Calculated properties

According to r²SCAN with independent particles and r²SCANh's gap, where absorption reaches 1 per μm, tetragonal spinel LiZnNbO₄ (gap: own, wavelength: 589, thickness: 500) (remark: by direct transitions alone, 0.19 eV above the indirect gap) has a photon energy at which absorption reaches 1 per μm of 4.55 eV. According to r²SCAN with independent particles and HSE06's gap, where absorption reaches 1 per μm, Ba2ZnAs2 (Ibam) (remark: by direct transitions alone, 0.22 eV above the indirect gap) has a photon energy at which absorption reaches 1 per μm of 1.43 eV. According to r²SCAN+rVV10 with independent particles and G0W0's gap, where absorption reaches 1 per μm, Ag₂BeSiS₄ (I-4, No. 82) (gap: G0W0, wavelength: 248, thickness: 500) (remark: by direct transitions alone, 0.31 eV above the indirect gap) has a photon energy at which absorption reaches 1 per μm of 3.92 eV. According to r²SCAN with independent particles and r²SCANh's gap, where absorption reaches 1 per μm, hexagonal perovskite Ba₅Nb₄O₁₅ (gap: own, wavelength: 589, thickness: 500) (remark: 0.39 eV above the gap) has a photon energy at which absorption reaches 1 per μm of 4.44 eV. At the r²SCAN+rVV10 with independent particles and HSE06's gap, where absorption reaches 1 per μm level, Ba2InSbTe5 (Pnma) (remark: by direct transitions alone, 0.34 eV above the indirect gap) shows a photon energy at which absorption reaches 1 per μm of 1.57 eV. According to r²SCAN+U with independent particles and r²SCAN+U's gap, where absorption reaches 1 per μm, La2CuO4 (Cmce) (remark: by direct transitions alone, 0.20 eV above the indirect gap) has a photon energy at which absorption reaches 1 per μm of 1.89 eV. At the r²SCAN with independent particles and r²SCANh's gap, where absorption reaches 1 per μm level, Cu2HgGeSeS3 (Cm) (gap: own, wavelength: 589, thickness: 500) shows a photon energy at which absorption reaches 1 per μm of 0.88 eV. According to r²SCAN with independent particles and HSE06's gap, where absorption reaches 1 per μm, Mn₄Ta₂O₉ (P-3c1, No. 165) has a photon energy at which absorption reaches 1 per μm of 4.11 eV. At the r²SCAN+rVV10 with independent particles and HSE06's gap, where absorption reaches 1 per μm level, GaAlN₂ (P3m1, No. 156) shows a photon energy at which absorption reaches 1 per μm of 4.27 eV. At the r²SCAN with independent particles and r²SCANh's gap, where absorption reaches 1 per μm level, ZnInGaTe₄ (I-4, No. 82) (gap: own, wavelength: 589, thickness: 500) shows a photon energy at which absorption reaches 1 per μm of 1.99 eV. At the r²SCAN+rVV10 with independent particles and HSE06's gap, where absorption reaches 1 per μm level, Na₂NpSe₃ (C2/m, No. 12) (gap: HSE06, wavelength: 248, thickness: 500) shows a photon energy at which absorption reaches 1 per μm of 2.38 eV. According to an independent-particle absorption spectrum (r²SCAN+rVV10, shifted to HSE06's gap), KInTe₂ (I-42d, No. 122) has a photon energy at which absorption reaches 1 per μm of 2.05 eV, a long-wave birefringence by independent particles of 0.219, a spread of the onset of absorption between polarisations of 0.69 eV, a long-wave refractive index by independent particles of 2.47, an electronic permittivity by independent particles of 6.10 and a limiting solar efficiency of a film 50 nm thick of 6.9 %. At the r²SCAN with independent particles and HSE06's gap, where absorption reaches 1 per μm level, LiInTe2 (I-42d) shows a photon energy at which absorption reaches 1 per μm of 2.53 eV. According to r²SCAN with independent particles and HSE06's gap, where absorption reaches 1 per μm, Cu2ZnSiTe3S (Cm) (remark: by direct transitions alone, 0.35 eV above the indirect gap) has a photon energy at which absorption reaches 1 per μm of 1.47 eV. According to r²SCAN with independent particles and HSE06's gap, where absorption reaches 1 per μm, MgZnO₂ (P3m1, No. 156) has a photon energy at which absorption reaches 1 per μm of 3.54 eV. At the r²SCAN with independent particles and HSE06's gap, where absorption reaches 1 per μm level, CuNpSe₂ (P2₁/c, No. 14) shows a photon energy at which absorption reaches 1 per μm of 1.58 eV. At the r²SCAN with independent particles and HSE06's gap, where absorption reaches 1 per μm level, InGa₂Sb₃ (Cc, No. 9) shows a photon energy at which absorption reaches 1 per μm of 0.98 eV. At the r²SCAN+rVV10 with independent particles and HSE06's gap, where absorption reaches 1 per μm level, InAlSeS₂ (P6₁, No. 169) (remark: by direct transitions alone, 0.24 eV above the indirect gap) shows a photon energy at which absorption reaches 1 per μm of 3.15 eV. At the r²SCAN with independent particles and HSE06's gap, where absorption reaches 1 per μm level, CdBeS₂ (Pna2₁, No. 33) (gap: HSE06, wavelength: 589, thickness: 500) shows a photon energy at which absorption reaches 1 per μm of 3.67 eV. At the r²SCAN+U with independent particles and r²SCAN+U's gap, where absorption reaches 1 per μm level, LiMo₂O₄ (Imma, No. 74) (remark: by direct transitions alone, 0.08 eV above the indirect gap) shows a photon energy at which absorption reaches 1 per μm of 1.54 eV. According to r²SCAN+U with independent particles and r²SCAN+U's gap, where absorption reaches 1 per μm, Ruddlesden–Popper Sr₃V₂O₇ (remark: by direct transitions alone, 1.96 eV above the indirect gap) has a photon energy at which absorption reaches 1 per μm of 2.46 eV. According to r²SCAN with independent particles and r²SCANh's gap, where absorption reaches 1 per μm, LiNbO2 (P63/mmc) (gap: own, wavelength: 589, thickness: 500) has a photon energy at which absorption reaches 1 per μm of 2.40 eV. At the r²SCAN+U with independent particles and r²SCAN+U's gap, where absorption reaches 1 per μm level, FeTi₂O₅ (Cmcm, No. 63) (gap: own, wavelength: 589, thickness: 500) (remark: by direct transitions alone, 0.10 eV above the indirect gap) shows a photon energy at which absorption reaches 1 per μm of 1.56 eV. According to r²SCAN with independent particles and HSE06's gap, where absorption reaches 1 per μm, Hf₇ZrO₁₆ (P1, No. 1) (gap: HSE06, wavelength: 532, thickness: 500) (remark: by direct transitions alone, 0.30 eV above the indirect gap) has a photon energy at which absorption reaches 1 per μm of 6.21 eV.